Computed values

[optB88-vdW//r2SCAN+rVV10] 4H-SiC(0001), with one H on each top Si atom, reaction Si-H* + MoF6 → Si-F* + MoHF5, 0.98 nm² cell (remark: not checked against measurements; on the hexagonally stacked one of this polytype's two terraces): E(adsorbed products) − E(separated reactants) = -0.39 eV, reaction energy between isolated reactants and isolated products = 0.02 eV, gaseous product desorption energy = 0.41 eV
[transition-state theory on HSE06-D3(BJ)//r2SCAN+rVV10] wurtzite CoO(0001) with 5.7 bridging OH per nm² (a model of cobalt's native oxide), reaction Ru(tmm)(CO)3 → C7H5O3Ru* + H* (by C-H scission, and then H2O leaves to the gas; Ru(tmm)(CO)3 = tricarbonyl(trimethylenemethane)ruthenium) at a full inhibitor layer of (dimethylamino)trimethylsilane (bound by SiMe3(NMe2) + H* → SiC3H9* + C2H7N; 2.8 per nm²), less one molecule per cell,, 1.40 nm² cell, gas at 10 Pa (remark: not checked against measurements; with estimated vibrations): Arrhenius activation energy E_a with the adsorbed state as initial state, T = 250 °C = 1.22 eV, log10[k(250 °C)/s⁻¹] for the adsorbed precursor state reacting = 0.5, log10(k_rev/s⁻¹) at 250 °C = 8.8, Arrhenius desorption energy E_des of the gaseous product, T = 250 °C = 0.83 eV, base-10 logarithm of the product desorption rate constant in s⁻¹ at 250 °C = 8.8, decadic logarithm of the reaction probability per incident molecule at 250 °C = -10.2
[optB88-vdW//r2SCAN+rVV10] Si(100)-(2×1), with one Cl on each dimer atom, reaction Cl* + Hf(MeCp)2Me(OMe) → Me* + Hf(MeCp)2Cl(OMe) (Hf(MeCp)2Me(OMe) = methoxo(methyl)bis(methylcyclopentadienyl)hafnium), 1.18 nm² cell (remark: r2SCAN+rVV10 missed its lab check on barriers; a lower path may exist; the saddle covers only part of the step): reaction barrier from the adsorbed state = 0.64 eV, ΔE‡ relative to the separated reactants = -0.20 eV
[RPBE//r2SCAN+rVV10] clean (100) surface of copper, Mo(CO)6 adsorbed, lateral cell area: 1.01 nm² (remark: not checked against measurements): adsorption energy for molecular (undissociated) adsorption, negative if favorable = 0.44 eV
[transition-state theory on r2SCAN+rVV10] amorphous Al2O3 with 7.2 OH per nm², carrying the product of O-H* + Ru(EtCp)(dmpd) → O-Ru(EtCp)* + Hdmpd, reaction Ru(EtCp)* + H2 → RuH(EtCp)* + H* (with that H on an atom that held the fragment), 1.11 nm² cell, gas at 10 Pa (remark: not checked against measurements; a bond of the adsorbed molecule is much longer than in the gas; one patch of a glass that a learned potential made; the product can fall back, so it assumes a further step that takes 1 s; the slab has a lower form): lg(r_net / s⁻¹) per site, competing pathways excluded, T = 150 °C = -13.6, lg(r_net / s⁻¹) per site, competing pathways excluded, T = 250 °C = -13.0, lg(r_net / s⁻¹) per site, competing pathways excluded, T = 350 °C = -12.6, lg(r_net / s⁻¹) per site, competing pathways excluded, T = 450 °C = -12.4
[transition-state theory on optB88-vdW//r2SCAN+rVV10] bare Ru(0001), reaction HfCp(NMe2)3 → Hf(C5H5)(NMe2)2* + NMe2* (HfCp(NMe2)3 = (cyclopentadienyl)tris(dimethylamido)hafnium) at a full inhibitor layer of (dimethylamino)trimethylsilane (bound by SiMe3(NMe2) → SiC5H14N* + ½ H2; 1.9 per nm²), 1.57 nm² cell, gas at 10 Pa (remark: not checked against measurements; from a constrained structure, not a true saddle; the inhibitors move aside, over an unknown barrier; with estimated vibrations): log10[k(250 °C)/s⁻¹] for the adsorbed precursor state reacting = -12.5
[transition-state theory on ωB97M-V//r2SCAN+rVV10] β-Si3N4(0001) with 6.0 OH and 6.0 NH per nm², carrying the product of O-H* + RuCp2 → O-Ru(C5H5)* + CpH, reaction Ru(C5H5)* + H2 → RuH(C5H5)* + H* (with that H on an atom that held the fragment), 1.50 nm² cell, gas at 10 Pa (remark: not checked against measurements; a higher saddle may lie on the way; an unconfirmed saddle; from a constrained structure, not a true saddle; the slab has a lower form): Arrhenius activation energy E_a with the adsorbed state as initial state, T = 250 °C = 0.95 eV, log10[k(250 °C)/s⁻¹] for the adsorbed precursor state reacting = 3.6, log10(k_rev/s⁻¹) at 250 °C = 7.8, log10 of the site-normalised forward rate (s⁻¹) at 250 °C, reverse step neglected = -2.0
[HSE06-D3(BJ)//r2SCAN+rVV10] a-HfO2 slab with 6.7 surface OH per nm², reaction O-H* + MoO2Cl2 → O-MoO2Cl* + HCl at a full inhibitor layer of bis(dimethylamino)dimethylsilane (bound by SiMe2(NMe2)2 + H* → SiC4H12N* + C2H7N; 1.7 per nm²), lateral cell area: 1.19 nm² (remark: not checked against measurements; a structure isn't fully relaxed; one patch of a glass that a learned potential made): E(adsorbed products) − E(separated reactants) = -0.97 eV